Calculated properties

Formula; Space group; Case; Theory; Remark; Result
ZrTeHI; R3m; sheet, 2 layers; DFT-LDA; -; CBM effective mass 1.14 m0
(100) ScNiSi3 surface; #65; 7.6 Å thick film; vdW-DF-cx; -; electron work function 4.5 eV
TiSi2C3; #8; -; DFT-LDA; -; "calculated largest energy gap near the Fermi level 1.521 eV; calculated HOMO-LUMO gap 1.521 eV"
Pd2Al; Pnma; (001) surface, 7.8 Å film; r2SCAN meta-GGA; -; γ_surf 1.8 J/m2
MnCo2CuN; #10; Zn(Cu), 1 in every 6 substituted; HSE06 hybrid DFT; doubtful; substitution energy 0.0 eV
Ta3Ti2C5; #166; V(Ta)⁰ (site 2 of 2), relative to the pure elements, supercell of 40 atoms; HSE06 hybrid DFT; doubtful: it includes the strain energy of another functional's geometry; defect formation enthalpy ΔHf 4.6 eV
(110) MgPtIn surface; #216; 8.9 Å thick film; mBEEF; -; electron work function 4.2 eV
(11-20) BeCdSSe surface; #156; 17.1 Å thick film; HISS; doubtful: it includes the strain energy of another functional's geometry; γ_surf -0.1 J/m2
(010) In3P2As surface; #9; 18.9 Å thick film; HSE06 hybrid DFT; -; ionization energy 5.4 eV
HfTi3N4; #12; Zr(Ti) (site 2 of 3), 1 in every 18 substituted; r2SCAN+D3(BJ)-ATM; -; density of states within about 0.4 eV of the Fermi energy 0.400 states/eV per atom
TaZn8; #139; -; HISS; -; density of states within about 0.2 eV of the Fermi energy 0.329 states/eV per atom
Ba2MgSeO6; #225; -; HSE06 hybrid DFT; doubtful; reciprocal of the direction-averaged inverse hole effective mass 1.436 m0
Pd3Au3Ga2; P-62m; (10-10) surface, 12.2 Å film; HSE06 hybrid DFT; doubtful: it includes the strain energy of another functional's geometry; γ_surf 1.2 J/m2
WPt3; P63/mmc; Mo substituting for W, 1 in 6; r2SCAN meta-GGA; -; "unit-cell edge length a 5.527 Å; lattice parameter c 4.618 Å; mean dopant–neighbour distance over the 12 closest atoms 2.778 Å; lattice volume change on a per-atom basis -0.039 %"
Co2NiCu3; P3m1; (11-20) surface, 7.4 Å film; EAM (force field); -; γ_surf 1.9 J/m2
MgSnGe2O6; #146; 2D sheet, 3L; r2SCAN+rVV10; -; calculated direct gap Eg,dir 3.248 eV